AgZnInTe3 (Cm, #8), (010) face, thickness t = 6.7 Å by HSE → nearest-neighbor distance averaged over all atoms 2.671 angstrom, distance between the top and bottom atomic planes of the slab 5.059 angstrom, shortest interatomic distance d_min 2.575 angstrom
Cs2Cd2SnTe4 (C2/m, #12), (010) face, thickness t = 7.0 Å by HSE → nearest-neighbor distance averaged over all atoms 2.996 angstrom, distance between the top and bottom atomic planes of the slab 6.900 angstrom, shortest interatomic distance d_min 2.661 angstrom
Zr6Ga2Al (P-62m, #189), (10-10) face, thickness t = 19.5 Å by r²SCAN → nearest-neighbor distance averaged over all atoms 2.827 angstrom, distance between the top and bottom atomic planes of the slab 17.76 angstrom, shortest interatomic distance d_min 2.772 angstrom
NbVO5 (P4/nmm, #129), (100) face, thickness t = 16.9 Å by HSE → nearest-neighbor distance averaged over all atoms 1.709 angstrom, distance between the top and bottom atomic planes of the slab 16.15 angstrom, shortest interatomic distance d_min 1.565 angstrom
Fe5Rh (C2/m, #12), (100) face, thickness t = 17.2 Å by r²SCAN → nearest-neighbor distance averaged over all atoms 2.481 angstrom, distance between the top and bottom atomic planes of the slab 15.95 angstrom, shortest interatomic distance d_min 2.419 angstrom
Nb2MnPd (P4/mmm), (110) surface, 8.1 Å film by r²SCAN → nearest-neighbor distance averaged over all atoms 2.570 angstrom, distance between the top and bottom atomic planes of the slab 6.157 angstrom, shortest interatomic distance d_min 2.482 angstrom
CaRuGa2 (R-3m, #166), (11-20) face, thickness t = 8.4 Å by r²SCAN → nearest-neighbor distance averaged over all atoms 2.615 angstrom, distance between the top and bottom atomic planes of the slab 6.824 angstrom, shortest interatomic distance d_min 2.410 angstrom
ScZrN2 (P4/mmm, #123), (110) face, thickness t = 11.3 Å by r²SCAN → nearest-neighbor distance averaged over all atoms 2.211 angstrom, distance between the top and bottom atomic planes of the slab 9.103 angstrom, shortest interatomic distance d_min 2.125 angstrom
PuSbTe (P4/nmm, #129), (100) face, thickness t = 4.3 Å by GGA-PBEsol → nearest-neighbor distance averaged over all atoms 2.971 angstrom, distance between the top and bottom atomic planes of the slab 3.698 angstrom, shortest interatomic distance d_min 2.912 angstrom
Ni3B (Cmcm), (100) surface, 6.8 Å film by r²SCAN → nearest-neighbor distance averaged over all atoms 1.986 angstrom, distance between the top and bottom atomic planes of the slab 5.463 angstrom, shortest interatomic distance d_min 1.936 angstrom
Y3NiGa3Si2 (P-62m, #189), (10-10) face, thickness t = 17.6 Å by r²SCAN → nearest-neighbor distance averaged over all atoms 2.654 angstrom, distance between the top and bottom atomic planes of the slab 16.42 angstrom, shortest interatomic distance d_min 2.539 angstrom
HfIrGe (Pnma), (100) surface, 9.7 Å film by r²SCAN → nearest-neighbor distance averaged over all atoms 2.500 angstrom, distance between the top and bottom atomic planes of the slab 8.670 angstrom, shortest interatomic distance d_min 2.396 angstrom
Y2PtIn (P4/mmm, #123), (110) face, thickness t = 10.0 Å by r²SCAN → nearest-neighbor distance averaged over all atoms 2.961 angstrom, distance between the top and bottom atomic planes of the slab 7.574 angstrom, shortest interatomic distance d_min 2.798 angstrom
IrPt2, (10-10) film, about 12 Å thick ({211} on the underlying cubic axes), with Ni for the outermost Pt by GGA-PBEsol → nearest-neighbor distance averaged over all atoms 2.608 angstrom, distance between the outermost atomic planes 10.49 angstrom, d_NN between a substituted site and the rest of the film 2.505 angstrom
Mg3Au2Zn (P4/mmm, #123), (101) face, thickness t = 9.4 Å by r²SCAN → nearest-neighbor distance averaged over all atoms 2.738 angstrom, distance between the top and bottom atomic planes of the slab 8.059 angstrom, shortest interatomic distance d_min 2.665 angstrom
Hf2ZrCoCu2Al3 (Amm2), (010) surface, 5.6 Å film by r²SCAN → nearest-neighbor distance averaged over all atoms 2.458 angstrom, distance between the top and bottom atomic planes of the slab 4.204 angstrom, shortest interatomic distance d_min 2.390 angstrom
CaRh2B2 (Fddd, #70), (010) face, thickness t = 9.2 Å by r²SCAN → nearest-neighbor distance averaged over all atoms 2.182 angstrom, distance between the top and bottom atomic planes of the slab 7.737 angstrom, shortest interatomic distance d_min 1.944 angstrom
InGa3N2Sb2 (R3m), (11-20) surface, 9.5 Å film by r²SCAN → nearest-neighbor distance averaged over all atoms 2.199 angstrom, distance between the top and bottom atomic planes of the slab 9.263 angstrom, shortest interatomic distance d_min 1.867 angstrom
PdSnSe4 (C2/m, #12), freestanding sheet, number of layers: 4 by HSE06+D3 → nearest-neighbor distance averaged over all atoms 2.536 angstrom, distance between the outermost atomic planes 20.14 angstrom, average layer-to-layer distance 5.721 angstrom
YSc2Te4 (C2/m, #12), (001) face, thickness t = 12.8 Å by r²SCAN → nearest-neighbor distance averaged over all atoms 2.829 angstrom, distance between the top and bottom atomic planes of the slab 12.43 angstrom, shortest interatomic distance d_min 2.654 angstrom
KAuS3 (C2/c, #15), (001) face, thickness t = 10.3 Å by HSE → nearest-neighbor distance averaged over all atoms 2.343 angstrom, distance between the top and bottom atomic planes of the slab 9.825 angstrom, shortest interatomic distance d_min 2.074 angstrom
V8N (P42/mnm, #136), (100) face, thickness t = 12.9 Å by r²SCAN → nearest-neighbor distance averaged over all atoms 2.200 angstrom, distance between the top and bottom atomic planes of the slab 11.49 angstrom, shortest interatomic distance d_min 1.880 angstrom
RbAg3Te2 (C2/m, #12), (110) face, thickness t = 4.3 Å by GGA-PBEsol → nearest-neighbor distance averaged over all atoms 2.758 angstrom, distance between the top and bottom atomic planes of the slab 3.904 angstrom, shortest interatomic distance d_min 2.636 angstrom
Mg4Rh5Ge (P4/mmm, #123), (110) face, thickness t = 6.5 Å by r²SCAN → nearest-neighbor distance averaged over all atoms 2.592 angstrom, distance between the top and bottom atomic planes of the slab 4.478 angstrom, shortest interatomic distance d_min 2.437 angstrom